{"compound": "Bi₂In₂Ni₃(001) slab", "space_group": "No. 12", "system": "film thickness 5.1 Å", "method": "PBE", "electronic DOS in a window of about ±0.2 eV centered on the Fermi energy [states/eV per atom]": 0.785}
{"compound": "CMgSSn", "space_group": "No. 160", "method": "LDA", "E_f [eV atom⁻¹]": 0.35}
{"compound": "WGe2", "space_group": "I4/mmm", "system": "(001) surface, 16.4 Å film", "method": "WC", "electronic DOS in a window of about ±0.2 eV centered on the Fermi energy [states/eV per atom]": 0.615}
{"compound": "Ta2AsP", "space_group": "Imm2", "system": "Si substituting for P, 1 in 9", "method": "PET-OMat-S (machine-learned potential)", "substitution energy E_sub [eV]": 1.42}
{"compound": "C40 MoSi₂", "system": "Nb-for-Mo substitution, on 1 of 9 sublattice sites", "method": "PET-MAD-S 1.6 (machine-learned potential)", "substitution energy E_sub [eV]": -0.10}
{"compound": "AlGaO₃(11-20) slab", "space_group": "No. 161", "system": "film thickness 7.3 Å", "method": "PBEsol", "conduction band minimum below the vacuum level [eV]": 4.82}
{"compound": "Zr3Ta4C7", "space_group": "C2/m", "method": "rev-vdW-DF2", "remark": "doubtful: it includes the strain energy of another functional's geometry", "E_f [eV atom⁻¹]": -0.89}
{"compound": "tetragonal BaO₃Ti", "space_group": "No. 99", "system": "neutral vacancy on the O sublattice (next to 1 Ti), relative to the pure elements, supercell of 30 atoms", "method": "MACE-MPA-0 (machine-learned potential)", "E_f [eV]": 4.83}
{"compound": "In3PAsSb", "space_group": "Imm2", "system": "(100) surface, 4.4 Å film", "method": "vdW-DF-cx", "remark": "doubtful: it includes the strain energy of another functional's geometry", "surface energy σ [J/m²]": 0.53}
{"compound": "NiZnAl4", "space_group": "I422", "system": "(100) surface, 6.0 Å film", "method": "r2SCAN", "electron work function [eV]": 4.44}
{"compound": "HfZrO4", "space_group": "Pc", "system": "(010) surface, 10.1 Å film", "method": "LDA", "theoretical lowest direct bandgap [eV]": 3.420}
{"compound": "AlInO₃(11-20) slab", "space_group": "No. 161", "system": "film thickness 7.7 Å", "method": "PBEsol", "conduction band minimum below the vacuum level [eV]": 4.83}
{"compound": "O₄SiSn(010) slab", "space_group": "No. 65", "system": "film thickness 9.7 Å", "method": "HSE06@PBE", "conduction band minimum below the vacuum level [eV]": 5.24}
{"compound": "NaBiAsBr", "space_group": "R3m", "system": "neutral Bi vacancy, 28-atom cell", "method": "LDA", "remark": "doubtful", "total spin moment per cell [μ_B]": 0.000, "maximum atom-resolved spin moment [μ_B]": 0.000}
{"compound": "perovskite KMgF3", "space_group": "Pm-3m", "system": "neutral F vacancy, 35-atom cell, from the pure elements", "method": "SevenNet-l3i5 (machine-learned potential)", "E_f [eV]": 5.77}
{"compound": "Al₂AsB₂PSb₂", "space_group": "No. 160", "method": "LDA", "remark": "doubtful: it includes the strain energy of another functional's geometry", "energy relative to the composition-weighted average of BAlAsSb and BAlPSb in their R3m forms [meV per atom]": 2.285}
{"compound": "SnZrO4", "system": "sheet", "method": "r2SCAN", "conduction band minimum below the vacuum level [eV]": 5.10}
{"compound": "cubic antiperovskite ClNa₃O", "system": "Br-for-Cl substitution, on 1 of 8 sublattice sites", "method": "r2SCAN", "substitution energy E_sub [eV]": 0.26}
{"compound": "Ag₂GeO₃", "space_group": "No. 59", "method": "PBE", "remark": "doubtful", "electronic DOS in a window of about ±0.4 eV centered on the Fermi energy [states/eV per atom]": 0.106}
{"compound": "LaBN2", "space_group": "P-1", "system": "neutral B interstitial, 24-atom cell", "method": "RPBE+D3", "theoretical maximum gap around the Fermi energy [eV]": 0.568, "theoretical highest occupied to lowest unoccupied eigenvalue gap [eV]": 0.105}
{"compound": "AuPt(11-20) slab", "space_group": "No. 187", "system": "film thickness 9.7 Å", "method": "r2SCAN+rVV10", "surface energy σ [J/m²]": 1.84}
{"compound": "HfZrTi2S8", "space_group": "Pm", "system": "Cu substituting for Ti (site 1 of 2), 1 in 4", "method": "PBEsol", "theoretical highest occupied to lowest unoccupied eigenvalue gap [eV]": 0.000}
{"compound": "In₄SSeTe₂", "system": "two-dimensional (2D) nanosheet", "method": "PBE", "ionization potential (IP) [eV]": 5.65}
{"compound": "Cd₂HgTe₃", "space_group": "No. 119", "system": "neutral interstitial Cd, relative to the pure elements, supercell of 30 atoms", "method": "PBE", "remark": "doubtful: it includes the strain energy of another functional's geometry", "E_f [eV]": 0.95}